Simulation summary

hexagonal mercury beryllium telluride HgBe$_3$Te$_4$ (P6$_3$mc, hexagonal), H at an interstitial site | r²SCAN+rVV10, against HSE06's band edges | defect's donor level, below the conduction-band bottom 1.29 eV | defect's acceptor level, above the valence-band top 0.45 eV | defect's deepest level, from the nearer band edge 0.45 eV | formation energy of interstitial H⁺ at the valence-band top 1.53 eV
tetragonal K$_2$MgSbI (P4/nmm, tetragonal), H at an interstitial site | r²SCAN, against HSE06's band edges | defect's donor level, below the conduction-band bottom 0.93 eV | defect's acceptor level, above the valence-band top 0.86 eV | defect's deepest level, from the nearer band edge 0.86 eV | formation energy of interstitial H⁺ at the valence-band top, from H2 gas 0.92 eV
AgSi2P3 (Cmc21), interstitial H | r²SCAN+rVV10, against HSE06's band edges | defect's donor level, below the conduction-band bottom 0.52 eV | defect's acceptor level, above the valence-band top 1.21 eV | defect's deepest level, from the nearer band edge 0.52 eV | formation energy of interstitial H⁺ at the valence-band top 0.34 eV
cubic cobalt antimony sulfide (CoSbS) (P2$_1$3, cubic), Fe dopant on a Co site | r²SCAN, against HSE06's band edges | defect's donor level, below the conduction-band bottom 0.81 eV | defect's deepest level, from the nearer band edge 0.60 eV | defect's acceptor level, above the valence-band top 0.94 eV | defect's classical barrier to capture 0.88 eV | peak energy of the acceptor's emission 0.68 eV
monoclinic silver beryllium gallium telluride AgBeGaTe$_3$ (Cc, monoclinic), H at an interstitial site | r²SCAN+rVV10, against HSE06's band edges | defect's donor level, below the conduction-band bottom 1.05 eV | defect's acceptor level, above the valence-band top 0.30 eV | defect's deepest level, from the nearer band edge 0.30 eV | formation energy of interstitial H⁺ at the valence-band top 1.41 eV
tetragonal cadmium beryllium telluride CdBe$_4$Te$_5$ (I-4m2, tetragonal), H at an interstitial site | r²SCAN+rVV10, against HSE06's band edges | defect's donor level, below the conduction-band bottom 1.78 eV | defect's acceptor level, above the valence-band top 0.69 eV | defect's deepest level, from the nearer band edge 0.69 eV | formation energy of interstitial H⁺ at the valence-band top 1.44 eV
orthorhombic barium lutetium silver selenide BaLuAgSe$_3$ (Cmcm, orthorhombic), H at an interstitial site | r²SCAN, against HSE06's band edges | defect's donor level, below the conduction-band bottom 0.94 eV | defect's acceptor level, above the valence-band top 1.16 eV | defect's deepest level, from the nearer band edge 0.94 eV
MgAl2O4 (R3m), N on O's site | r²SCAN, against HSE06's band edges | defect's donor level, below the conduction-band bottom 5.77 eV | defect's acceptor level, above the valence-band top 2.08 eV | depth of N's deepest level 2.08 eV
tetragonal cadmium beryllium telluride Cd$_3$BeTe$_4$ (I-42m, tetragonal), H at an interstitial site | r²SCAN+rVV10, against HSE06's band edges | defect's donor level, below the conduction-band bottom 1.15 eV | defect's acceptor level, above the valence-band top 0.92 eV | defect's deepest level, from the nearer band edge 0.92 eV | formation energy of interstitial H⁺ at the valence-band top 1.09 eV
orthorhombic Hg$_2$CdSeS$_2$ (Cmc2$_1$, orthorhombic), H at an interstitial site | a hydrogen-like model (on r²SCAN's band mass) (remark: a hydrogen-like estimate) | defect's donor level, below the conduction-band bottom 0.00 eV | defect's deepest level, from the nearer band edge 0.00 eV
CdSnTe2 (R3m), interstitial H | r²SCAN+rVV10, against HSE06's band edges | defect's donor level, below the conduction-band bottom 0.74 eV | defect's acceptor level, above the valence-band top 0.48 eV | defect's deepest level, from the nearer band edge 0.48 eV | formation energy of interstitial H⁺ at the valence-band top 1.21 eV
monoclinic TaTeI$_3$ (C2/c, monoclinic), H at an interstitial site | r²SCAN+rVV10, against HSE06's band edges (remark: relaxed again to a b axis 10% shorter than its try's) | defect's donor level, below the conduction-band bottom 1.07 eV | defect's acceptor level, above the valence-band top 0.82 eV | defect's deepest level, from the nearer band edge 0.69 eV | formation energy of interstitial H⁺ at the valence-band top 1.04 eV